the gas-phase dissociative ionization e⁻ + WO2(OMe) → WO(OMe) + O⁺ + 2 e⁻ | ωB97M-V//ωB97X-D3(BJ) (remark: not checked against measurements) | thermochemical threshold at 0 K: 20.92 eV
D022 Al3Ti(112) under a thin melt-quenched Al2O3 layer, 50×10¹⁴ atoms/cm² in the layer, 2-sample average, 110 Å² lateral cell | LAK + Boltzmann transport (remark: the same calculation in r2SCAN missed its lab check on pure metals; a learned potential made the layer) | fraction of drift momentum lost in surface scattering, 1 - p (0 if specular): 0.872 | resistivity size-effect coefficient per surface, Δρ × t, thick-film limit, average over current directions: 22.02 μΩ cm nm | one surface's contribution to (ρ − ρ_0)d in a thick film with current along [11-1]: 26.23 μΩ cm nm | one surface's contribution to (ρ − ρ_0)d in a thick film with current along [1-10]: 17.81 μΩ cm nm